When Na4K2I5Cl (C2/m) is calculated with HSE06, the average volume per atom is 35.8 Å3/atom.

We ran HSE06 on RbBrF6 (R-3m) (on the lattice of CsBrF6) and found that its computed band gap Eg is 5.12 eV.

When Mn2NbS4 (C2/m) (with the lattice vectors of Mn2VS4) is calculated with PBEsol, the computed band gap Eg is 0.00 eV.

We ran vdW-DF2 on Ti3Cr2C2N3 (I4mm) (at 12 GPa) and found that its N(E) within ~0.2 eV of EF is 0.446 states/eV per atom, its spin polarisation in the vicinity of the Fermi level is 12.91 % and its largest single-site spin moment (m_max) is 2.443 μ_B.